Task: estimate the r²SCAN result for BeCuGaSe$_{3}$ [Cm, #8].
Answer: Hill-averaged shear modulus G$_{H}$ 38.13 GPa, aggregate Young's modulus Y (VRH) 97.32 GPa, ν$_{VRH}$ 0.276, polycrystalline longitudinal sound velocity 4.873 km s⁻¹ and shear sound speed (polycrystalline) 2.709 km s⁻¹